1. N substituting for one Ta atom at a depth of 4.0 Å in Al-terminated Al3Ta(110), N relaxes off the site: rev-vdW-DF2 (remark: this method missed its lab check on pure metals) substitution energy (N taken from gaseous NH3 minus 3/2 H2, Ta returned to solid Ta) 1.94 eV
2. beta-silicon nitride, H_i-C_Si associate, net spin 0 μB at charge +1 and 1 μB at charge 0: HSE (remark: one charge is never the lowest (negative U)) mass-weighted displacement ΔQ between the charge states (+1/0) 1.38 amu^½ Å, largest displacement of an atom between the charge states (+1/0) 0.86 Å